At the PBE0-D3(BJ)/SMD//B3LYP-D4 level, the aqueous cleavage of the Si-O bond of SiF3-OSiH3 (a cluster model of SiO2) by HF2⁻ (no further explicit waters, etchant at 1 mol/L, associative path) (remark: this method missed its lab check; with so few waters the separated reactants lie too high, so the etchant seems too reactive) shows a Gibbs energy of the first intermediate relative to the separated reactants (adduct, 25 °C) of -24.5 kJ/mol, a Gibbs energy of the second transition state relative to the separated reactants (Si-F forms and H transfer, 25 °C) of 37.5 kJ/mol, a Gibbs energy of the second intermediate relative to the separated reactants (adduct, 25 °C) of -31.6 kJ/mol, a Gibbs energy of the third transition state relative to the separated reactants (Si-O breaks, 25 °C) of -24.8 kJ/mol and a Gibbs energy of the product complex relative to the separated reactants (25 °C) of -44.5 kJ/mol.

At the HSE06 on r²SCAN geometries level, an In atom (bonded to 6 O; 3.71 Å from the defect) at interstitial H (charge -1; as H on metal; nearest metals In at 1.8 Å, In at 2.1 Å, In at 2.4 Å, Zn at 3.0 Å and Zn at 3.1 Å) in amorphous In-Zn-O with In:Zn = 2:1 (remark: such values missed their lab check, which had only other elements; a learned potential made the glass; usually not the lowest form at this charge) shows a quadrupole coupling C_Q of ¹¹⁵In of 290 MHz.